rev-vdW-DF2 gives the band of the umbrella of SiH3 bonded to Ge (one mode per cell) at the reacting site after the step SiH3CH3(g) → SiH3* + CH3* (at the two atoms of one dimer (bare Si and bare Ge)) on (2×1) Si(001) with H termination everywhere else (simulation cell of 2.4 nm²) (remark: not checked against measurements; the product may have lower forms) an infrared intensity (per cell, field normal to the surface) of 120 km/mol.
RPBE on rescaled r²SCAN geometries predicts that mode I cleavage on (101) in tetragonal TiAl3 in I4/mmm (D0_22, non-planar stepped separation, surface cell a = 5.06 Å, b = 7.40 Å, γ = 73°) (remark: not checked against measurements; may be of another magnetic state) has a relaxed work of separation (both faces together, for the lowest structure found in r2SCAN) of 3.23 J/m².
HSE06 predicts that an intact Si–O bond near the interface between Si4O5N2 and Si(001) (1.3 Å into the Si from interface 2, total charge 0, reaction: Si-O + H2 → Si-H + H-O) (remark: one path at one site in one model; not checked against measurements) has a forward barrier of 1.19 eV, a reverse barrier of 1.14 eV and a reaction energy (final less initial state) of 0.05 eV.
HSE06 ΔSCF predicts that an O atom (bonded to 3 Hf at 2.08 to 2.27 Å; 2.4 Å from the defect's centre; 4.4 Å into the amorphous HfO2 from the interface) at an O vacancy (charge +2; 5.1 Å into the amorphous HfO2 from the interface) in a stack of non-crystalline HfO2 layer over a non-crystalline Al2O3 underlayer (remark: atoms' shifts narrowly missed their lab check; one small model of the interface; includes a wider rearrangement of the stack) has a core-level O 1s binding-energy shift (relative to the mean line inside the amorphous HfO2 without the defect) of 0.38 eV.
r2SCAN gives an As dangling bond, backed by one As, one Ga and one In, where S replaces the As, near the interface of Al2O3 on In0.5Ga0.5As(001) with As termination (site in In0.5Ga0.5As, distance to interface 2 = 1.3 Å, lower (001) face with As termination, next to Al2O3) (remark: one site in one model; not checked against measurements) a passivation reaction energy (negative if exothermic) exchanging atoms with orthorhombic S8 and grey As (Fermi level at mid-gap of In0.5Ga0.5As) of -0.68 eV.
HSE06-D3(BJ)//r²SCAN+rVV10 gives the reaction O-SiH2(NEt2)* + N2H4 → O-SiH2(NHNH2)* + HNEt2 (co-reactant's ligand exchange; following O-H* + SiH2(NEt2)2 → O-SiH2(NEt2)* + HNEt2; the grafted Si is bonded to one O of the surface) on α-cristobalite SiO2(101) slab with 4.9 single Si–OH groups per square nanometer of surface (simulation cell of area 1.63 nm²) (remark: not checked against measurements) an adsorption energy before reaction (negative if bound) of -0.88 eV, a reaction energy (from the separated reactants to the separated products) of 0.11 eV and a reaction energy (from the separated reactants to the separated products, at the best site found) of -0.17 eV.
RPBE//r²SCAN+rVV10 predicts that the reaction SiH2Cl2(g) → SiH2Cl* + Cl* (dissociative adsorption) at the two atoms of one dimer (bare Ge and bare Ge) on otherwise H-covered Ge0.875Sn0.125(001)-2×1, strained to the lattice of Ge (−1.9%) (2.56 nm² cell) (remark: r2SCAN+rVV10 missed its lab check on barriers; one random arrangement of the alloy) has an activation barrier (from the adsorbed state) of 0.46 eV, a transition-state energy (relative to the separated reactants) of 0.71 eV, a reverse barrier of 1.32 eV and an overall barrier (largest rise from any state to a later one) of 0.71 eV.
ωB97M-V//ωB97X-D3(BJ) predicts that the gas-phase addition reaction of RuO4 with HF giving RuO3(OH)F has a Eckart tunneling factor at the highest transition state (100 °C) of 1.4, a Eckart tunneling factor at the highest transition state (200 °C) of 1.2, a Eckart tunneling factor at the highest transition state (300 °C) of 1.2 and a Eckart tunneling factor at the highest transition state (400 °C) of 1.1.
harmonic transition-state theory on RPBE//rev-vdW-DF2 predicts that HCOOH(ad) → CHOH(ad) + O(ad) on Cp/Rh(111) (Cp precoverage 1.9 × 10¹⁴ cm⁻²) (A = 1.57 nm²) (remark: an adsorbed state may be short-lived) has a log10 of the forward rate constant in s⁻¹ (200 °C) of -0.5, a log10 of the forward rate constant in s⁻¹ (300 °C) of 1.7 and a log10 of the forward rate constant in s⁻¹ (400 °C) of 3.3.
r²SCAN ΔSCF on r²SCAN+rVV10 geometries gives a C atom (bonded to 3 H and N; C-N 1.50 Å; one of 2 alike) of intact adsorbed SiMe2(NMe2)2 on bare monoclinic-phase HfO2 (001) substrate (at a coverage of 0.95/nm²) (remark: its lab check passed, but had no case like this; the surface is metastable, as it has a lower form; a bond of the surface opens) a core-level C 1s binding energy (from the vacuum level of the adsorbate-free surface, calibrated to one measured line) of 291.26 eV.
rev-vdW-DF2 predicts that the decomposition of surface-bound CHCN to surface-bound CH and CN on aluminum-terminated NiAl(100) (remark: not checked against measurements) has a reaction energy (each species adsorbed separately) of 0.13 eV.
PBEsol gives the [-12-10] step (for a miscut toward (0001)) on the (10-11) surface of hexagonal Co in P6_3/mmc (one-layer step derived from non-reconstructed vicinal (30-34), 14.5 Å terraces capped by a narrowly spaced plane pair, second most energetically favorable edge termination at the PBEsol level, its lowest-coordination site being Co with 7 nearest neighbors, results for the Co atom having 10 neighbors inside a 2.92 Å radius) an outward displacement from the bulk site (normal to the vicinal surface) of 0.06 Å, a mean change in its bond lengths from the bulk of -0.1 %, a centre of its occupied d states (relative to the Fermi level) of -2.10 eV and an atomic magnetic moment of 1.68 μB.
DD-PBE0 on HSE06 geometries gives a complex of Mg on the Hf site and Ta on the Hf site (MgHf–TaHf) in HfZrO4 in Pc (polar orthorhombic phase, Hf and Zr in alternate (001) planes, charge -2, spin 1/2, about C1 symmetry, nucleus: Mg with 6 O at 2.07 to 2.30 Å, part of the defect, 3.59 Å from the atom with the most spin) a net spin on the atom (in its Voronoi cell) of 0.000 electrons.
r²SCAN with HSE06 band edges gives Hf on the In site (HfIn) in tetragonal InAlP2 in P-4m2 (dopant-favourable growth limit, (Δμ_Hf, Δμ_In) = (-2.71, -0.6) eV with respect to the elements) (remark: not checked against measurements) a formation energy with Fermi level at valence band top (charge +1) of 0.79 eV and a formation energy with Fermi level in mid gap of 1.93 eV.
r2SCAN gives an O atom (bonded to 1 In and 2 Ga; 3.08 Å from the defect) at an O vacancy holding one H (charge -1; as H on metal; the missing O was bonded to 1 In, 1 Ga and 1 Zn; nearest metals Ga at 1.6 Å, Zn at 1.7 Å, In at 2.5 Å, Zn at 3.2 Å and Ga at 3.2 Å) in a-InGaZnO (In:Ga:Zn = 1:2:1) (remark: not checked against measurements; a learned potential made the glass; metals trap two of the electrons, and in HSE06 such forms are almost never as stable as charge +1; without the cell's charged background, about 0.2 eV higher per unit of positive charge; with the core hole its sign may differ) an initial-state O 1s binding-energy shift (relative to its element's mean in the defect-free film) of 0.43 eV and an initial-state O 1s binding-energy shift (relative to the same atom without the defect) of -0.03 eV.
RPBE on rescaled rev-vdW-DF2 geometries predicts that S_Si in ZrSi2(021) (Si termination, depth 5.3 Å) (axes c < a < b) (remark: the same calculation in rev-vdW-DF2 missed its lab check on pure metals) has a substitution energy (S taken from gaseous H2S minus H2, Si returned to solid Si) of 0.52 eV.
r2SCAN predicts that K on the W site (KW) in trigonal W2C in P-31m (Δμi ≤ 0 and vacancy E_f ≥ 0 as the only bounds on the rich limits, no limits from other compounds) (remark: not checked against measurements) has a solution energy (W-rich, K from bulk K) of 5.27 eV and a solution energy (C-rich, K from bulk K) of 5.23 eV.
r2SCAN predicts that Sb_Al at the Sb core of the 90° Shockley partial dislocation in cubic AlSb in F-43m (Burgers vector 1/6⟨112⟩, line along ⟨110⟩, glide plane (111), core structure: glide set, with the double-period reconstruction, one defect per 17.5 Å of line) (remark: not checked against measurements; includes the potential of a charged line, which depends on the cell) has a transition level above the bulk valence band (0/-1, at the core) of 0.35 eV and a transition level above the bulk valence band (-1/-2, at the core) of 0.58 eV.
r²SCAN molecular dynamics gives one impact of a neutral 25 eV He atom on adsorbate-free W(100) (perpendicular impact on a slab at 0 K, lateral offsets of 1.81 and 1.89 Å from two uppermost W atoms, depth positive below the highest host atom and negative above) (remark: the total energy wasn't well conserved; one trajectory, not a mean) a gain in potential energy (at 169.1 fs) of 8.09 eV, a gain in potential energy (at 214.8 fs) of 9.34 eV and a gain in potential energy (at 508.8 fs) of 6.44 eV.
LAK on r²SCAN geometries gives a Zn atom (bonded to 3 O and 1 H; to 4 O without the defect; 1.69 Å from the defect) at an O vacancy holding two H (charge 0; as two H on metals; the missing O was bonded to 1 Ga and 3 Zn; nearest metals Ga at 1.7 Å, Zn at 2.2 Å, Zn at 2.4 Å, Zn at 2.5 Å and Zn at 3.3 Å) in amorphous Ga-Zn oxide (Ga:Zn = 1:2) (remark: such values missed their lab check; a learned potential made the glass; includes a lasting rearrangement of the glass) a quadrupole coupling C_Q of ⁶⁷Zn of -19.6 MHz.
transition-state theory on r²SCAN+rVV10 gives the reaction PH3(g) → PH2* + H* (dissociative adsorption; PH2 goes to the Ga atom and H to the As atom) at two bonded surface atoms (bare Ga and bare As) on clean GaAs(110) surface under −1.5% in-plane strain (surface supercell of 1.31 nm²) (remark: this method missed its lab check on barriers) a log10 of the rate of crossing the barrier in s⁻¹ (from the gas at 1 Torr, per free site, 400 °C) of -2.2, a log10 of the rate of crossing the barrier in s⁻¹ (from the gas at 1 Torr, per free site, 550 °C) of -1.3, a log10 of the rate of crossing the barrier in s⁻¹ (from the gas at 1 Torr, per free site, 700 °C) of -0.6, a log10 of the rate constant of crossing the barrier in s⁻¹ (from the adsorbed state, 400 °C) of 2.5, a log10 of the rate constant of crossing the barrier in s⁻¹ (from the adsorbed state, 550 °C) of 4.3 and a log10 of the rate constant of crossing the barrier in s⁻¹ (from the adsorbed state, 700 °C) of 5.6.
LDA predicts that rock-salt ZnO co-doped with 8.33 at.% Na and 8.33 at.% Sc (cation basis) (cell and ions relaxed to zero stress, single Zn40Na4Sc4O48 SQS cell) (remark: the same calculation in HSE06 missed its lab check) has a calculated band gap (counting any defect levels) of 1.53 eV.
r²SCAN ΔSCF on r²SCAN+rVV10 geometries predicts that a surface Pt atom (bonded to 9 Pt, and to W of the adsorbate; level with the adsorbate-free surface's top heavy atom) beside the adsorbed product of the step W(CO)6 → W(CO)5* + CO* on bare Pt(111) slab (at a coverage of 0.94/nm²) (remark: its lab check passed, but had no case like this; the program warned about the relaxation's electronic state; the product may have lower forms) has a core-level Pt 4f7/2 binding energy (from the Fermi level, calibrated to one measured line) of 71.32 eV, a core-level Pt 4f7/2 binding-energy shift (relative to the substrate's own line) of 0.26 eV, an initial-state part of the Pt 4f7/2 shift (relative to the substrate's own line) of 0.06 eV and a final-state (screening) part of the Pt 4f7/2 shift (relative to the substrate's own line) of 0.20 eV.
r2SCAN predicts that an added Ir atom in a-Ga2O3 (+1 charge state, Fermi level at the middle of the gap, averaged over supercells using the most stable site in each) (remark: not checked against measurements; a learned potential made the glass) has a solution energy (against bulk Ir) of 1.60 eV and a solution energy (against a free Ir atom) of -5.50 eV.